First-principles data

ordered Mg0.25Zn0.75Se in P-43m, O_i, alloy with ordered site occupancies
functional: DD-RSH-CAM
distance from the O atom to its nearest neighbour, Se (charge +1): 1.72 Å
distance from the O atom to its nearest neighbour, Se (charge 0): 1.80 Å
distance from the O atom to its nearest neighbour, Mg (charge -2): 1.94 Å